Calculations on BiRhO₃ (001) (Pnma, #62) (10.6 Å thick) with mBEEF (remark: doubtful: the cells may differ in a second way, such as a distortion that only some of them made, so their differences needn't come from the stated change) yield a conduction band minimum below the vacuum level of 4.37 eV.